[mBEEF] Ti4P3 [#220], point defect Se_P, 1-in-12 replacement: energy of substitution = 0.87 eV
[rMS-RPBEl] Ta4WSe10, point defect Sb_Ta (site 4 of 4) in a sheet, 1-in-8 replacement (remark: doubtful: it includes the strain energy of another functional's geometry): energy of substitution = 3.01 eV
[hybrid DFT (HSE06)] CaPdSi [#14], point defect Pt_Pd, 1-in-8 replacement: energy of substitution = -0.58 eV
[DFT-PBEsol] Cu2CdO4 [#88], point defect Al_Cd, 1-in-4 replacement: energy of substitution = -3.40 eV
[DFT (LDA)] Ti2PdSi2 [#12], point defect As_Si (next to 3 Pd, 1 Si and 5 Ti), 1-in-12 replacement (remark: doubtful: it includes the strain energy of another functional's geometry): energy of substitution = 0.55 eV
[r2SCAN+rVV10] SbAsTe3 [#12], point defect Si_Sb, 1-in-6 replacement: energy of substitution = 0.73 eV
[DFT-PBEsol] wolframite-type MgWO4 [#13], point defect Rh_Mg, 1-in-4 replacement: energy of substitution = 5.94 eV
[optB88-vdW] TaNb2WS8 [#160], point defect Br_S (site 5 of 8), 1-in-24 replacement (remark: doubtful: it includes the strain energy of another functional's geometry): energy of substitution = -0.16 eV